gaseous N2, 10 Pa in 100 Pa of N2 / unimolecular rate theory on PBE0-D3(BJ) (remark: the same calculation in ωB97M-V missed its lab check on main-group rates) / log10 of an upper bound on the total one-step unimolecular decomposition rate in s⁻¹ (100 °C) -123.3 / log10 of an upper bound on the total one-step unimolecular decomposition rate in s⁻¹ (200 °C) -95.8 / log10 of an upper bound on the total one-step unimolecular decomposition rate in s⁻¹ (300 °C) -78.0 / log10 of an upper bound on the total one-step unimolecular decomposition rate in s⁻¹ (400 °C) -65.5
a-HfO2 (6.7 OH/nm²), O atom (bonded to H and C; donating an H bond to O) of intact adsorbed HCOOH, θ = 0.84 nm⁻² / HSE06 ΔSCF on r²SCAN+rVV10 geometries (remark: its lab check passed, but had no case like this; one small patch, and a learned potential made the glass; at best metastable, as a reacted form is lower) / core-level O 1s binding energy (from the vacuum level of the adsorbate-free surface, calibrated to one measured line) 538.33 eV / core-level O 1s binding-energy shift (relative to the substrate's own line) 3.98 eV
H-terminated Si(110) (one H per top-layer Si atom), reaction Si-H* + PH2(tBu) → Si-PH2* + isobutane (PH2(tBu) = (tert-butyl)phosphine), lateral cell area 1.25 nm², under 10 Pa of gas / transition-state theory on optB88-vdW//r²SCAN+rVV10 (remark: r2SCAN+rVV10 missed its lab check on sticking probabilities; from a constrained structure, not a true saddle; with estimated vibrations) / log10 of the rate constant of the reaction from the adsorbed state in s⁻¹ (250 °C) -20.3
methylated a-SiO2 representing SiOCH, with surface densities of 2.8 nm⁻² for Si-CH3 and 1.4 nm⁻² for OH, reaction O-H* + Ta(NtBu)(NMe2)3 → O-Ta(NHtBu)(NMe2)3* (Ta(NtBu)(NMe2)3 = (tert-butylimido)tris(dimethylamido)tantalum), surface cell area 1.45 nm² / HSE06-D3(BJ)//r²SCAN+rVV10 (remark: not checked against measurements; one patch of a glass that a learned potential made; the slab may have a lower form) / reaction energy (from the separated reactants to the adsorbed products) -2.06 eV
gaseous c-C4H2F6⁺, doublet, rearranged, cation of: 1,1,2,2,3,3-hexafluorocyclobutane / ωB97X-D3(BJ) / zero-point energy 1.718 eV
bare CoSi2(111), ending in a Si-Co-Si trilayer, Cl atom (bonded to Ti, and to Si of the surface; one of 2 alike) of intact adsorbed TiCl4, coverage 0.91 per nm² / RPBE ΔSCF on r²SCAN+rVV10 geometries (remark: not checked against measurements; at best metastable, as a reacted form is lower) / core-level Cl 2p3/2 binding-energy shift (relative to Cl bonded to Ti in gaseous TiCl4, after adding the adsorbate-free surface's work function) -2.09 eV
La3Sn4 (Cmcm, No. 63), crystal structure from r²SCAN, cell edges a, b, c in order of increasing length / HSE06 + Boltzmann transport with a constant mean free path (remark: the same calculation in r2SCAN missed its lab check) / apparent carrier density from the size of the mean Hall coefficient at 295 K 0.640 ×10²² cm⁻³ / Hall mobility at 295 K per nm of mean free path 2.58 cm²/(V s)
bare Ru(0001), reaction C2H5O* + H2 → EtOH + H* at a full inhibitor layer of ethanol (bound by EtOH → C2H5O* + ½ H2; 5.7 per nm²), 1.57 nm² cell / RPBE//r²SCAN+rVV10 (remark: r2SCAN+rVV10 missed its lab check on layers' densities and losses; a barrierless path may exist; a higher saddle may lie on the way) / transition-state energy (relative to the separated reactants) 0.47 eV / largest barrier from a minimum on the path itself 1.08 eV
zinc-blende SiGe (F-43m, No. 216), F interstitial (F_i), an ordered alloy, charge +1, atom: Ge with 1 F at 1.97 Å and 3 Si at 2.37 Å, 2.0 Å from the defect / r²SCAN ΔSCF (remark: such values missed their lab check; metastable, as the same atoms form a lower defect; one k-point can split like atoms by about 0.3 eV) / core-level Ge 2p binding-energy shift (relative to the perfect crystal) 1.11 eV / initial-state part of the Ge 2p shift (relative to the perfect crystal) 1.11 eV / final-state (screening) part of the Ge 2p shift (relative to the perfect crystal) 0.00 eV
polar dissociation of an isolated TaH2 molecule to TaH⁺ and H⁻ by electron impact / B2GP-PLYP-D3(BJ)//ωB97X-D3(BJ) (remark: not checked against measurements; a ground state's spin is unsure) / thermochemical threshold energy at 0 K 9.41 eV
amorphous In-Ga-Zn oxide (In:Ga:Zn = 4:2:3), O atom (bonded to 2 In and 2 Zn; 2.87 Å from the defect) at an O vacancy (charge +2; the missing O was bonded to 2 In and 2 Zn; nearest metals Zn at 2.3 Å, In at 2.5 Å, Zn at 2.6 Å, In at 3.1 Å and In at 3.3 Å) / HSE06 on r²SCAN geometries (remark: such values missed their lab check; a learned potential made the glass) / quadrupole coupling C_Q of ¹⁷O 4.20 MHz
gas-phase ligand exchange Ru(acac)2(CO)2 + SiH2Cl2 → Ru(acac)Cl(CO)2 + SiH2ClOC(CH3)(CHC(CH3)(O)), acac: acetylacetonate / r²SCAN-D4//ωB97X-D3(BJ) (remark: not checked against measurements) / reaction enthalpy at 298 K 86.9 kJ/mol
bare Pnma-NiSi(010) (shortest cell edge along b), O atom (bonded to 2 Si and Ni of the surface) of reacted O3 (split into O (on Si) and 2 × O (on Ni and Si)), θ = 0.89 nm⁻² / RPBE ΔSCF on r²SCAN+rVV10 geometries (remark: its lab check passed, but had no case like this; the thin slab distorts; the surface is metastable, as it has a lower form; other products may be lower) / core-level O 1s binding energy (from the Fermi level, calibrated to one measured line) 531.02 eV
hexagonal rhenium diboride (P6_3/mmc, No. 194), (11-20)-oriented single crystal, current in the (11-20) plane at 90° to [1-100], completely diffuse boundary scattering at the surfaces / r²SCAN + a Boltzmann size-effect model (remark: not checked against measurements; its bulk resistivity comes from a calculation that missed its lab check) / thin-film resistivity at 295 K (5 nm thick) 5.13 μΩ cm / thin-film resistivity at 295 K (10 nm thick) 4.01 μΩ cm / thin-film resistivity at 295 K (20 nm thick) 3.41 μΩ cm
elementary step NH3(ads) + F(ads) → NH2(ads) + HF(ads) on the Al-terminated (110) surface of Al3Ti / harmonic transition-state theory on r²SCAN+rVV10//rev-vdW-DF2 (remark: the same calculation in rev-vdW-DF2 missed its lab check on barriers; a lower minimum lies just before the saddle) / log10 of the forward rate constant in s⁻¹ (200 °C, per site at unit coverages) -3.8 / log10 of the forward rate constant in s⁻¹ (300 °C, per site at unit coverages) -1.0 / log10 of the forward rate constant in s⁻¹ (400 °C, per site at unit coverages) 1.0
Si-site-doped SiGe (F-43m) with 8.7×10²⁰ B atoms per cm³ (3.7% of that sublattice), ordered alloy, periodically repeated neutral dopants, lattice constants fixed at the undoped r2SCAN values, no SOC / HSE06 on r²SCAN geometries (remark: not checked against measurements) / number of free holes per dopant 1 / calculated band gap of the undoped host 1.100 eV